Simulation summary

Within PET-OMat-S+D3(BJ) (machine-learned potential), trigonal In3Ga2AlN6 (P3m1, trigonal) is found to have a lowest optical phonon frequency at Γ (imaginary shown as negative) of 51.41 cm⁻¹.